monoclinic Cs4H4SSe2Te in Cm, No. 8; r²SCAN (remark: doubtful: the cell and its end members may not have kept one structure); energy relative to the composition-weighted average of Cs2H2SSe and Cs2H2TeSe in their P1 forms 1.326 meV/atom